Computed values

[DFT-r2SCAN] La-Ta-Ir compound LaTa2Ir2 (I4/mmm, #139): near-Fermi-level density of states (DOS, window half-width ≈ 0.4 eV) = 0.582 states/eV per atom
[DFT-r2SCAN] lanthanum cobalt arsenide (LaCoAs2) (P4/nmm, #129) (remark: doubtful; without LO-TO splitting): highest Γ-point phonon frequency = 262 1/cm